{"formula": "2H-AlN", "case": "defect pair of a Be-for-Al substitution and an Al vacancy defect (Be_Al–Vac_Al), charge -1, spin 3/2, about Cs symmetry, nucleus: N with 3 Al at 1.87 Å, 3.44 Å from the atom with the most spin", "xc": "r²SCAN on HSE06 geometries", "remark": "a state with opposed spins is lower; the ground state is unsure", "e²Qq/h (¹⁴N) [MHz]": 5.03, "net spin within the atom's Voronoi cell [electrons]": 0.748}
{"formula": "wurtzite GaN", "sg": "P63mc", "case": "Mn on Ga's site next to a vacancy of N, charge +3, spin 2, about Cs symmetry, nucleus: N with 1 Mn at 1.91 Å and 3 Ga at 1.97 to 1.99 Å, 1.91 Å from the atom with the most spin", "xc": "r²SCAN on HSE06 geometries", "e²Qq/h (¹⁴N) [MHz]": 0.92, "net spin within the atom's Voronoi cell [electrons]": -0.035}
{"formula": "BN", "sg": "F-43m, #216", "case": "defect pair of a C-for-B substitution and a B vacancy defect (C_B–Vac_B), charge 0, spin 1, about Cs symmetry, nucleus: N with 3 B at 1.51 to 1.52 Å, with the most spin", "xc": "r²SCAN on HSE06 geometries", "e²Qq/h (¹⁴N) [MHz]": 1.39, "net spin within the atom's Voronoi cell [electrons]": 0.522}
{"formula": "sinoite (Si₂N₂O)", "case": "defect pair of an Al-for-Si substitution and a B-for-Si substitution (Al_Si–B_Si), charge -1, spin 1/2, about C1 symmetry, nucleus: N with 1 B at 1.62 Å, 1 Si at 1.77 Å and 1 Al at 1.90 Å, with the most spin", "xc": "r²SCAN on HSE06 geometries", "e²Qq/h (¹⁴N) [MHz]": 4.50, "net spin within the atom's Voronoi cell [electrons]": 0.788}